Computed values

With r2SCAN+rVV10//rev-vdW-DF2, we obtain for CH3 adsorbed on the Mo(110) surface precovered with 2.9 × 10^14 (CH3)3CN/cm² (slab cell with a surface area of 1.75 nm²) (remark: the same calculation in rev-vdW-DF2 missed its lab check on clean surfaces; the clean surface's cell may differ in width) a change in adsorption energy relative to the clean surface (positive = weaker binding) of 0.17 eV.
With optB88-vdW//rev-vdW-DF2, we obtain for NH2NH adsorbed on Ru(10-15) precovered with 0.6 cymene per nm² (1.69 nm² cell, cymene: p-cymene) (remark: the same calculation in rev-vdW-DF2 missed its lab check on clean surfaces; the search may have missed a lower arrangement of the layer; the clean surface was searched harder than the layer; the clean surface's cell may differ in width) a change in adsorption energy relative to the clean surface (positive = weaker binding) of 0.32 eV.
Calculations on NH2* on Ir(211) at an acac precoverage of 1.6 nm⁻² (1.82 nm² cell, acac: acetylacetonate) with rev-vdW-DF2 (remark: this method missed its lab check on clean surfaces; the layer has a lower arrangement that the search missed; the search may have missed a lower arrangement of the layer; the clean surface's cell may differ in width) yield a change in adsorption energy relative to the clean surface (positive = weaker binding) of 0.15 eV.
Calculations on Al(CH3)3 adsorbed on Rh(211) precovered with hexafluoroacetylacetonate at 1.7 per nm² (1.78 nm² cell, hfac: hexafluoroacetylacetonate) with r2SCAN+rVV10//rev-vdW-DF2 (remark: the same calculation in rev-vdW-DF2 missed its lab check on clean surfaces; the layer rearranges into a higher form than its reference, and a lower one may exist; an adsorbed state may be short-lived; it may split as it lands; the layer has a lower arrangement that the search missed; the search may have missed a lower arrangement of the layer; the slab's lower magnetic state isn't used; the clean surface's cell may differ in width) yield a change in adsorption energy relative to the clean surface (positive = weaker binding) of -0.18 eV.